Simulation summary

the aqueous cleavage of the Si-N bond of Si(CH3)(OH)2-NHSiH3 (a cluster model of SiCN) by water (helped by NH3), 3 further explicit waters, etchant at 1 mol/L, associative path | PBE0-D3(BJ)/SMD//B3LYP-D4 (remark: this method missed its lab check; ωB97M-V's Si-N barriers are far below those from measured etch rates) | Gibbs energy barrier at 25 °C (largest rise from the reactants or any minimum reached first) 74.8 kJ/mol | log10 of the Eyring rate per bond in s⁻¹ (25 °C, 1 mol/L of etchant) -0.3
the aqueous cleavage of the B-O bond of BF2-OSi(OH)3 (a cluster model of borosilicate glass) by OH⁻ with N(CH3)4⁺, 3 further explicit waters, etchant at 1 mol/L, its parts already together, associative path | LC-ωPBE-D3(BJ)/SMD//B3LYP-D4 (remark: this method missed its lab check; the change with temperature is unreliable) | log10 of the Eyring rate per bond in s⁻¹ (80 °C, 1 mol/L of preassociated etchant) -1.5
In-Ga-Zn oxide (amorphous, 2:3:1 metal atomic ratio), In atom (bonded to 5 O; 3.24 Å from the defect) at an O vacancy holding one H (charge +1; as H on metal; the missing O was bonded to 1 In, 1 Ga and 1 Zn; nearest metals In at 1.7 Å, Zn at 2.1 Å, Ga at 2.4 Å, In at 3.2 Å and In at 3.4 Å) | DFT-r2SCAN (remark: such values missed their lab check, which had only other elements; a learned potential made the glass; includes a lasting rearrangement of the glass) | quadrupole coupling C_Q of ¹¹⁵In -131 MHz | field-gradient asymmetry η 0.42
SiH₃N(CH₃)₂(ads) → N(CH₃)₂(ads) + SiH₃(ads) on ScSi(010) (Sc/Si termination, cell axes c < a < b) | optB88-vdW//rev-vdW-DF2 (remark: the same calculation in rev-vdW-DF2 missed its lab check; the saddle has no imaginary mode on a rigid slab) | activation barrier from the adsorbed reactant 0.25 eV | energy of the transition state relative to the gas-phase reactant -1.49 eV
HfO₂ [Pca2₁, #29], point defect C_O, on the O site with 4 Hf neighbours at a mean 2.18 Å, net spin 0 μB at charge +6 and 1 μB at charge +5, in a metastable form at charge +6 | HISS (remark: it has rearranged away from the named sites; one charge is never the lowest (negative U); an unsure charge correction; a lower structure may be missing; such values missed their lab check) | relaxation energy (charge +6, from the geometry of charge +5) 2.39 eV | Huang Rhys factor (charge +6, from the geometry of charge +5) 54 | effective phonon energy (charge +6, along the +6/+5 configuration coordinate) 41 meV | relaxation energy (charge +5, from the geometry of charge +6) 2.20 eV | Huang Rhys factor (charge +5, from the geometry of charge +6) 42 | effective phonon energy (charge +5, along the +6/+5 configuration coordinate) 49 meV
bare (0001) surface of α-Al₂O₃, band of the Si-O stretch of O bonded to three Al and Si (mixed with the symmetric Al-O stretch of O bonded to three Al and Si; one mode per cell) at the reacting site after the step SiMe3(NMe2) → SiMe3* + NMe2*, 1.4 nm² cell | r2SCAN+rVV10 (remark: not checked against measurements; other bonds also changed, which the equation doesn't show; the product may have lower forms; less sure, as it couples to atoms that were held) | infrared intensity (per cell, field normal to the surface) 150 km/mol
the reaction SiH3Cl* → SiH2Cl* + H* on Si-terminated TaSi2(10-12) precovered with 6.5 I per nm², 1.53 nm² cell | harmonic transition-state theory on r2SCAN+rVV10//rev-vdW-DF2 (remark: the same calculation in rev-vdW-DF2 missed its lab check on clean surfaces' barriers; the surface itself rearranges; an adsorbed state may be short-lived; the barrier may be far too high, as the path may not begin at the reactant's lowest pose; the layer rearranges into a higher form than its reference, and a lower one may exist; the search may have missed a lower arrangement of the layer; getting through the layer probably has a higher barrier) | log10 of the forward rate constant in s⁻¹ (200 °C) 0.5 | log10 of the forward rate constant in s⁻¹ (300 °C) 2.3 | log10 of the forward rate constant in s⁻¹ (400 °C) 3.6 | log10 of the backward rate constant in s⁻¹ (300 °C, per site at unit coverages) 13.1
gaseous InCl2(hfac), name: dichloro(hexafluoroacetylacetonato)indium | ωB97X-D3(BJ) | zero-point energy 1.911 eV
Cu₂Al₃ [P3̄m1, #164], randomly distributed substitutional Al on Cu sites, 6.0 per 100 lattice sites, or 15% of the Cu sites | r2SCAN on PBEsol geometries (remark: a cell changed shape, which a film might not allow; it may no longer have this structure) | rough share of the projected density of states at the Fermi level (on Al) 41 % | rough share of the projected density of states at the Fermi level (on Cu) 59 %
gas-phase ion-pair formation e⁻ + SiCl2(NMe2)2 → SiCl(NMe2)2⁺ + Cl⁻ + e⁻ | CCSD(T)//ωB97X-D3(BJ) (remark: not checked against measurements) | thermochemical threshold energy at 0 K 7.14 eV
rutile (TiO₂), F_O–Al_Ti center, charge +1, spin 1/2, about C1 symmetry, nucleus: F with 1 Al at 1.92 Å and 2 Ti at 2.16 to 2.21 Å, part of the defect, 2.78 Å from the atom with the most spin | DFT-HSE06 (remark: in a test radical the isotropic part was over 25% off the all-electron value) | isotropic ¹⁹F hyperfine coupling a -8.04 MHz | axial ¹⁹F hyperfine coupling b (A∥ = a + 2b) 1.68 MHz
Ga/Y co-substituted wurtzite AlN with cation-site fractions of 8.33% Ga and 8.33% Y, stress-free, one quasi-random Al40Ga4Y4N48 cell, lowest unconstrained path found for polarization reversal in 48 formula units | r2SCAN+rVV10 (remark: not checked against measurements) | switching barrier 78.1 meV per formula unit
RhSi [Pnma, #62], gold impurity atoms dissolved, rich limits set by the pure elements or spontaneous vacancies, ignoring other compounds | DFT-r2SCAN (remark: this method missed its lab check; this route is in doubt) | equilibrium activation energy of diffusion by Rh vacancies, from its most stable site (Rh-rich) 5.88 eV | equilibrium activation energy of diffusion by Rh vacancies, from its most stable site (Si-rich) 4.08 eV
Zn at the Rh(111)/α-quartz SiO₂(0001) coincidence interface with O-terminated SiO₂, one solute atom per 0.81 nm², matched at 13:4 surface cells, rotated by 13.9°, SiO2 strained by -1.5% and -1.5% | DFT-PBEsol (remark: not checked against measurements; an idealized interface, with no sites tried inside the SiO2) | segregation energy from a substitutional site in bulk Rh (negative if bound) (most stable site) -0.95 eV
HF₂⁻-induced cleavage of the Si-C bond of SiF₃-CH₂Cl in water (cluster model of an as-deposited or plasma-treated low-k film), 3 further explicit waters, etchant at 1 mol/L, associative path | DLPNO-CCSD(T)/CBS//B3LYP-D4 plus ωB97M-V/SMD solvation (remark: this method missed its lab check) | Gibbs energy of the reactant complex relative to the separated reactants (25 °C) 30.0 kJ/mol | Gibbs energy of the first intermediate relative to the separated reactants (adduct, 25 °C) -12.2 kJ/mol | Gibbs energy of the second transition state relative to the separated reactants (Si-F forms and H transfer, 25 °C) 10.0 kJ/mol | Gibbs energy of the second intermediate relative to the separated reactants (adduct, 25 °C) -0.1 kJ/mol | Gibbs energy of the third transition state relative to the separated reactants (Si-C breaks and 2 H transfers, 25 °C) 81.5 kJ/mol | Gibbs energy of the product complex relative to the separated reactants (25 °C) -147.6 kJ/mol
near-interface B interstitial in Si₄O₅N₂/Si(001), 0.5 Å into the amorphous Si4O5N2 from interface 2, bonded to 1 O + 2 Si at charge +1, bonded to 1 N + 1 O + 1 Si at charge -1 | DFT-r2SCAN (remark: one site in one model; includes a wider rearrangement of the stack; its depth differs with its charge; the same calculation in HSE06 missed its lab check) | effective correlation energy U (charge 0) -0.27 eV